- substitutional fluorine impurity (F_O) in amorphous InGaZnO₄, q = +1, fluoride, d(F–In) = 2.10 Å, 2.20 Å, 2.33 Å: r2SCAN (remark: a learned potential made the glass) highest harmonic wavenumber of the defect with the host atoms frozen 460 cm-1, net atomic charge of that F from Bader analysis -0.80 e